{"compound": "Al2O3/GaN(0001) interface", "system": "O vacancy with added H (charge +3; 2.7 Å into the amorphous Al2O3 from the interface at the Ga face (0001) of GaN; nearest its centre are H at 0.0 Å, O at 1.0 Å and Al at 2.3 Å) in a stack", "method": "PBEsol on HSE06 geometries", "remark": "atoms' shifts narrowly missed their lab check; one small model of the interface; the glass has partly ordered; includes a wider rearrangement of the stack; atoms move off their sites; the passivant doesn't stay bonded at the defect", "initial-state O 1s core-electron binding energy shift (ΔCEBE) induced by the defect on one atom lying 2.7 Å from its centre, the higher in value of 2 classes at that radius [eV]": 1.15, "defect-induced initial-state O 1s binding-energy shift for one atom 2.9 Å from the defect center (lower-valued of 2 site types at that distance) [eV]": 1.18, "initial-state O 1s core-electron binding energy shift (ΔCEBE) induced by the defect on one atom lying 2.9 Å from its centre, the higher in value of 2 classes at that radius [eV]": 1.56, "Al 2p ΔBE due to the defect (initial state, single atom, r = 2.9 Å from the defect centre) [eV]": 1.10, "Al 2p ΔBE due to the defect (initial state, single atom, r = 3.0 Å from the defect centre) [eV]": 0.97, "average initial-state Al 2p BE shift due to the defect for the 2 atoms in the lower-valued of 2 groups 3.2 Å from its center [eV]": 0.81}
{"compound": "all-amorphous Al2O3-on-InGaZnO4 stack", "system": "O vacancy with added H (charge +3; 2.1 Å into the amorphous InGaZnO4 from the interface; nearest its centre are H at 0.0 Å, O at 1.0 Å and O at 2.2 Å) in a stack", "method": "PBEsol on HSE06 geometries", "remark": "atoms' shifts narrowly missed their lab check; one small model of the interface; includes a wider rearrangement of the stack; an unsure alignment; atoms move off their sites; the passivant doesn't stay bonded at the defect", "O 1s ΔBE due to the defect (initial state, single atom, r = 1.0 Å from the defect centre) [eV]": 1.41, "O 1s ΔBE due to the defect (initial state, single atom, r = 2.2 Å from the defect centre) [eV]": 0.85, "O 1s ΔBE due to the defect (initial state, single atom, r = 2.4 Å from the defect centre) [eV]": 0.88, "Zn 2p ΔBE due to the defect (initial state, single atom, r = 2.5 Å from the defect centre) [eV]": 0.37, "In 3d ΔBE due to the defect (initial state, single atom, r = 2.6 Å from the defect centre) [eV]": 0.88, "In 3d ΔBE due to the defect (initial state, single atom, r = 2.7 Å from the defect centre) [eV]": 0.34}
{"compound": "all-amorphous Hf0.5Zr0.5O2-on-SiO2 stack", "system": "interstitial H (charge +1; 1.7 Å into the amorphous SiO2 from the interface; nearest its centre are H at 0.0 Å, O at 1.0 Å and Si at 2.3 Å) in a stack", "method": "PBEsol on HSE06 geometries", "remark": "atoms' shifts narrowly missed their lab check; one small model of the interface", "O 1s ΔBE due to the defect (initial state, single atom, r = 1.0 Å from the defect centre) [eV]": 2.40, "Si 2p ΔBE due to the defect (initial state, single atom, r = 2.3 Å from the defect centre) [eV]": 0.90, "O 1s ΔBE due to the defect (initial state, single atom, r = 2.3 Å from the defect centre) [eV]": 0.62, "O 1s ΔBE due to the defect (initial state, single atom, r = 2.4 Å from the defect centre) [eV]": 0.54, "O 1s ΔBE due to the defect (initial state, single atom, r = 2.7 Å from the defect centre) [eV]": 0.65, "O 1s ΔBE due to the defect (initial state, single atom, r = 2.8 Å from the defect centre) [eV]": 0.36}
{"compound": "SiO2 on Si(001)", "system": "regular Si-Si bond with added F (charge -1; 0.3 Å into the amorphous SiO2 from the interface; nearest its centre are Si at 1.3 Å, Si at 1.7 Å and F at 1.9 Å) in a stack", "method": "PBEsol on HSE06 geometries", "remark": "atoms' shifts narrowly missed their lab check; one small model of the interface; the passivant doesn't stay bonded at the defect", "O 1s ΔBE due to the defect (initial state, single atom, r = 4.8 Å from the defect centre) [eV]": -0.30}
{"compound": "SiO2 on 4H-SiC(0001) and (000-1)", "system": "O vacancy (charge 0; 2.7 Å into the amorphous SiO2 from the interface at the Si face (0001) of 4H-SiC; nearest its centre are Si at 1.3 Å, Si at 1.4 Å and O at 2.3 Å) in a stack", "method": "PBEsol on HSE06 geometries", "remark": "atoms' shifts narrowly missed their lab check; one small model of the interface", "O 1s ΔBE due to the defect (initial state, single atom, r = 3.2 Å from the defect centre) [eV]": 0.03, "O 1s ΔBE due to the defect (initial state, single atom, r = 3.4 Å from the defect centre) [eV]": -0.01, "Si 2p ΔBE due to the defect (initial state, single atom, r = 3.5 Å from the defect centre) [eV]": -0.05, "O 1s ΔBE due to the defect (initial state, single atom, r = 3.5 Å from the defect centre) [eV]": -0.03, "C 1s ΔBE due to the defect (initial state, single atom, r = 3.7 Å from the defect centre) [eV]": 0.03, "defect-induced initial-state Si 2p binding-energy shift for one atom 3.8 Å from the defect center (lower-valued of 2 site types at that distance) [eV]": -0.01}
{"compound": "orthorhombic Hf0.5Zr0.5O2 capacitor with TiN(111) electrodes", "system": "interstitial H (1.8 Å into the orthorhombic Hf0.5Zr0.5O2 from the electrode's outer plane that the polarization points away from; nearest its centre are H at 0.0 Å, Ti at 1.8 Å and Hf at 2.0 Å) in a stack", "method": "PBEsol on r²SCAN geometries", "remark": "atoms' shifts narrowly missed their lab check; one small model of the interface; the stack's own moments are left out", "O 1s ΔBE due to the defect (initial state, single atom, r = 2.9 Å from the defect centre) [eV]": -0.02, "N 1s ΔBE due to the defect (initial state, single atom, r = 3.2 Å from the defect centre) [eV]": 0.02, "Ti 2p ΔBE due to the defect (initial state, single atom, r = 3.2 Å from the defect centre) [eV]": -0.04, "defect-induced Ti 2p BE shift without final-state effects (mean of 2 atoms 3.4 Å from the defect center) [eV]": 0.01, "N 1s ΔBE due to the defect (initial state, single atom, r = 3.4 Å from the defect centre) [eV]": -0.02, "Hf 4f ΔBE due to the defect (initial state, single atom, r = 3.5 Å from the defect centre) [eV]": 0.00}
{"compound": "layer of (001)-oriented m-HfO2 with an amorphous SiO2 underlayer", "system": "interstitial H (charge +1; 3.3 Å into the amorphous SiO2 from the interface; nearest its centre are H at 0.0 Å, O at 1.0 Å and O at 2.2 Å) in a stack", "method": "PBEsol on HSE06 geometries", "remark": "atoms' shifts narrowly missed their lab check; one small model of the interface", "O 1s ΔBE due to the defect (initial state, single atom, r = 1.0 Å from the defect centre) [eV]": 3.53, "O 1s ΔBE due to the defect (initial state, single atom, r = 2.2 Å from the defect centre) [eV]": 1.17, "Si 2p ΔBE due to the defect (initial state, single atom, r = 2.2 Å from the defect centre) [eV]": 1.34, "Si 2p ΔBE due to the defect (initial state, single atom, r = 2.3 Å from the defect centre) [eV]": 1.35, "O 1s ΔBE due to the defect (initial state, single atom, r = 2.6 Å from the defect centre) [eV]": 0.94, "O 1s ΔBE due to the defect (initial state, single atom, r = 2.9 Å from the defect centre) [eV]": 0.93}
{"compound": "SiO2/GaN(1-100) interface", "system": "N dangling bond (backed by three Ga) (charge -1; 0.8 Å into the GaN from the interface; nearest its centre are N at 0.0 Å, Ga at 1.8 Å and Ga at 1.8 Å) in a stack", "method": "PBEsol on HSE06 geometries", "remark": "atoms' shifts narrowly missed their lab check; one small model of the interface", "O 1s ΔBE due to the defect (initial state, single atom, r = 3.6 Å from the defect centre) [eV]": -0.58}